First-principles data

When rhombohedral hafnium ditelluride (HfTe2) (space group R-3m) is calculated with r2SCAN+D3(BJ), the frequency of the lowest Γ-point optical mode (negative values denote imaginary frequencies) is 92.00 cm-1.
In the lab, V2CuS4 (spinel, Fd-3m) shows a band gap of 0 eV (a metal, no gap). We ran HSEsol on orthorhombic V2CuS4 (space group Imm2) and found that its theoretical bandgap is 0.00 eV.
We ran SevenNet-0+D3(BJ) (machine-learned potential) on cubic Ca2AlTaO6 (space group Fm-3m) and found that its polycrystalline shear modulus in the Voigt-Reuss-Hill approximation is 100.5 GPa, its Young's modulus (Voigt–Reuss–Hill average) is 255.1 GPa, its second-order elastic constant C11 is 325.2 GPa, its second-order elastic constant C12 is 113.5 GPa, its second-order elastic constant C44 is 97.08 GPa and its Poisson's ratio (Hill) is 0.269.
We ran BLYP+U on tetragonal LaScCu2O2Te2 (space group P4mm) (at the lattice parameters of LuScCu2O2Te2) and found that its theoretical bandgap is 0.55 eV.
When orthorhombic ordered Ba1.5Sr1.5Zn (space group Immm) is calculated with AM05 (remark: doubtful: it includes the strain energy of another functional's geometry), the formation energy per atom is -0.05 eV atom⁻¹.
We ran r2SCAN+rVV10 on tetragonal ordered Mg0.5Zn0.5PbAs2 (space group I-4) (uniaxial strain ε = +2.4% along [100]) and found that its atomic volume is 27.7 Å3/atom.
We ran SCAN on tetragonal CaMgCu (space group I4mm) (remark: doubtful) and found that its electronic DOS in a window of about ±0.2 eV centered on the Fermi energy is 0.528 states/eV per atom.
We ran PBEsol on triclinic Cu2InBTe2Se2 (space group P1) and found that its frequency of the lowest Γ-point optical mode (negative values denote imaginary frequencies) is 54.46 cm-1.
When rhombohedral RbCeS2 (space group R-3m) is calculated with PBEsol, the largest local spin magnetic moment μ_spin is 0.901 μB.
When tetragonal In4PN2Sb (space group P-4m2) is calculated with HSE06, the electronic DOS in a window of about ±0.2 eV centered on the Fermi energy is 0.199 states/eV per atom.
When rhombohedral ordered Sn0.5Ge0.5Se0.5Te0.5 (space group R3m) (under an applied pressure of 1 GPa) is calculated with LDA, the atomic volume is 25.1 Å3/atom.
When tetragonal GaAl2P2Sb (space group I-4m2) (uniaxial strain ε = -1.2% along [001]) is calculated with r2SCAN, the E(ε) − E(0) is 0.891 meV/atom and the uniaxial stress σ (positive in tension) is -0.994 GPa.